Calculated properties

amorphous Al2O3 with 7.2 OH per nm², trimethylgallium adsorbed on a full inhibitor layer of (dimethylamino)trimethylsilane (bound by SiMe3(NMe2) + H* → SiC3H9* + C2H7N; 2.7 per nm²), less one molecule per cell,, 1.11 nm² cell | optB88-vdW//r2SCAN+rVV10 (remark: not checked against measurements; one patch of a glass that a learned potential made; the slab has a lower form) | adsorption energy for molecular (undissociated) adsorption, negative if favorable -1.33 eV
amorphous Si3N4 with 4.3 NH2 and 4.3 NH per 100 Å² of surface, tetrakis(dimethylamido)hafnium adsorbed on a full inhibitor layer of pivalic acid (bound by tBuCOOH + NH2* → C5H9O2* + NH3; 3.4 per nm²), less one molecule per cell,, simulation cell cross-section 1.16 nm² | rev-vdW-DF2//r2SCAN+rVV10 (remark: not checked against measurements; one patch of a glass that a learned potential made; the slab has a lower form) | adsorption energy for molecular (undissociated) adsorption, negative if favorable -0.72 eV
hydroxylated monoclinic ZrO2(-111) facet bearing 4.5 bridging OH groups per square nanometer, HfCl4 adsorbed on a full inhibitor layer of butanethiol (bound by BuSH + OH* → C4H9S* + H2O; 3.0 per nm²), simulation cell cross-section 1.33 nm² | r2SCAN+rVV10 (remark: not checked against measurements) | adsorption energy for molecular (undissociated) adsorption, negative if favorable -2.56 eV
a-TiO2 (4.1 OH/nm²), ethanol adsorbed, simulation cell cross-section 1.46 nm² | ωB97M-V//r2SCAN+rVV10 (remark: not checked against measurements; one patch of a glass that a learned potential made) | adsorption energy for molecular (undissociated) adsorption, negative if favorable -1.20 eV
amorphous Ta2O5 with 4.7 OH per nm², tetrakis(dimethylamido)hafnium adsorbed on a full inhibitor layer of (dimethylamino)trimethylsilane (bound by SiMe3(NMe2) + H* → SiC3H9* + C2H7N; 3.9 per nm²), less one molecule per cell,, 1.27 nm² cell | HSE06-D3(BJ)//r2SCAN+rVV10 (remark: not checked against measurements; one patch of a glass that a learned potential made; the slab has a lower form) | adsorption energy for molecular (undissociated) adsorption, negative if favorable -0.70 eV
bare Pt(111), trimethoxy(propyl)silane adsorbed, 1.07 nm² cell | optB88-vdW//r2SCAN+rVV10 (remark: not checked against measurements; its electronic state is in doubt) | adsorption energy for molecular (undissociated) adsorption, negative if favorable -1.28 eV
W(110) (clean surface), H2O adsorbed on a full inhibitor layer of hexafluoroacetylacetone (enol) (bound by Hhfac → C5HO2F6* + ½ H2; 2.0 per nm²), simulation cell cross-section 1.48 nm² | r2SCAN+rVV10 (remark: this method missed its lab check on layers' densities and losses) | adsorption energy for molecular (undissociated) adsorption, negative if favorable -1.13 eV
bare tetragonal W2N(001), of the β-Mo2N type, RuO4 adsorbed, simulation cell cross-section 1.46 nm² | rev-vdW-DF2//r2SCAN+rVV10 (remark: not checked against measurements; its electronic state is in doubt; the slab has a lower form) | adsorption energy for molecular (undissociated) adsorption, negative if favorable -10.11 eV
bare Cu(111), tetraisopropoxohafnium adsorbed, 1.48 nm² cell | RPBE//r2SCAN+rVV10 (remark: not checked against measurements) | adsorption energy for molecular (undissociated) adsorption, negative if favorable 1.20 eV
a-SiO2 (4.1 OH/nm²), WF6 adsorbed on a full inhibitor layer of (dimethylamino)trimethylsilane (bound by SiMe3(NMe2) + H* → SiC3H9* + C2H7N; 2.8 per nm²), less one molecule per cell,, simulation cell cross-section 1.45 nm² | optB88-vdW//r2SCAN+rVV10 (remark: not checked against measurements; one patch of a glass that a learned potential made; the slab has a lower form) | adsorption energy for molecular (undissociated) adsorption, negative if favorable -0.51 eV
clean TiN (100) facet, bis(cyclopentadienyl)dihydridomolybdenum adsorbed on a full inhibitor layer of acetylacetone (enol) (bound by Hacac → C5H7O2* + ½ H2; 3.4 per nm²), simulation cell cross-section 1.78 nm² | optB88-vdW//r2SCAN+rVV10 (remark: not checked against measurements) | adsorption energy for molecular (undissociated) adsorption, negative if favorable -0.71 eV
native copper oxide modeled as Cu2O(100) with 5.6 bridging OH nm⁻², tricarbonyl(trimethylenemethane)ruthenium adsorbed on a full inhibitor layer of (dimethylamino)trimethylsilane (bound by SiMe3(NMe2) + H* → SiC3H9* + C2H7N; 2.8 per nm²), less one molecule per cell,, simulation cell cross-section 1.43 nm² | r2SCAN+rVV10 (remark: not checked against measurements) | adsorption energy for molecular (undissociated) adsorption, negative if favorable -0.77 eV
AlN(0001) surface terminated by NH2 on three quarters of the top Al and by NH3 on the remaining quarter, bis(cyclopentadienyl)dihydridomolybdenum adsorbed, simulation cell cross-section 1.00 nm² | HSE06-D3(BJ)//r2SCAN+rVV10 (remark: not checked against measurements; the polar slab has an unscreened field) | adsorption energy for molecular (undissociated) adsorption, negative if favorable -0.74 eV
bare Ru(0001), Hf(NO3)4 adsorbed on a full inhibitor layer of (dimethylamino)trimethylsilane (bound by SiMe3(NMe2) → SiC5H14N* + ½ H2; 1.9 per nm²), less one molecule per cell,, 1.57 nm² cell | optB88-vdW//r2SCAN+rVV10 (remark: not checked against measurements) | adsorption energy for molecular (undissociated) adsorption, negative if favorable -2.53 eV
a-HfO2 (6.7 OH/nm²), HfI4 adsorbed on a full inhibitor layer of trimethoxy(propyl)silane (bound by Si(nPr)(OMe)3 + H* → SiC5H13O2* + CH4O; 2.5 per nm²), simulation cell cross-section 1.19 nm² | rev-vdW-DF2//r2SCAN+rVV10 (remark: not checked against measurements; one patch of a glass that a learned potential made) | adsorption energy for molecular (undissociated) adsorption, negative if favorable -0.48 eV
bare Mo(110), tetrakis(dimethylamido)hafnium adsorbed on a full inhibitor layer of trimethoxy(propyl)silane (bound by Si(nPr)(OMe)3 → SiC5H13O2* + CH2O* + ½ H2; 2.0 per nm²), less one molecule per cell,, 1.54 nm² cell | r2SCAN+rVV10 (remark: not checked against measurements) | adsorption energy for molecular (undissociated) adsorption, negative if favorable -0.94 eV